Simulation summary

r²SCAN run on tetragonal Al-Hf compound Al₃Hf (I4/mmm), hafnium-on-aluminum-site plus aluminum monovacancy pair, D0₂₂ phase (remark: this method missed its lab check on diffusion in compounds; its lowest form is Hf vacancy plus 2 × Hf on Al's site) finished: effective formation energy (stoichiometric crystal at 300 °C) = 2.45 eV
r2SCAN+rVV10 run on Al:HfO₂ in the non-polar Pbcn phase, with Al on 12.5% of cation sites and compensating V_O on 3.12% of O sites, relaxed lattice parameters and positions (zero stress), one Hf₂₈Al₄O₆₂ SQS, no configurational averaging finished: effective coordination number of Al = 5.0, mean bond length of Al = 1.871 Å, effective coordination number of Hf = 5.7, mean bond length of Hf = 2.075 Å, effective coordination number of O = 2.8, mean bond length of O = 2.043 Å
HSE run on interstitial hydrogen in amorphous gallium zinc oxide (Ga:Zn = 2:1), average over sites, Fermi energy at the conduction band bottom, with respect to ½H₂ (remark: a learned potential made the glass; not checked against measurements) finished: formation energy (charge +1) = -0.05 eV, formation energy (charge -1) = 0.28 eV, formation energy (charge -1, counting only the hydride at -1) = 0.50 eV
rev-vdW-DF2 run on the reaction CCCCC* → CCC* + C2* on Ru(0001) (remark: the barrier may be too low, as DFT didn't follow the whole path) finished: C-C distance in the transition state (breaking bond) = 2.01 Å, magnitude of the transition state's imaginary frequency (rigid slab) = 215 cm-1, net Bader charge on the adsorbate in the transition state = -1.74 e, zero-point correction to the forward barrier = -0.04 eV